Simulation summary

optPBE-vdW run on Ag8Cu (P-3m1, trigonal), Cu_i^{×}, 36-atom host supercell finished: density of states within about 0.4 eV of the Fermi level = 0.277 states/eV per atom
r2SCAN+rVV10 run on L12 PtNi3, Cu_Ni, 1/24 substitution finished: density of states within about 0.4 eV of the Fermi level = 1.103 states/eV per atom, spin polarisation near the Fermi level = -71.72 %, net spin moment of the cell = 22.45 μB, largest spin moment on one atom = 0.946 μB
DFT (PBEsol) run on Sc4ZrNi2Bi (Fmmm, orthorhombic), Ag_Bi, 1/4 substitution finished: density of states within about 0.4 eV of the Fermi level = 1.123 states/eV per atom
rev-vdW-DF2 run on Ba2S (P4/nmm, tetragonal), S_i^{×}, 24-atom host supercell finished: density of states within about 0.4 eV of the Fermi level = 0.798 states/eV per atom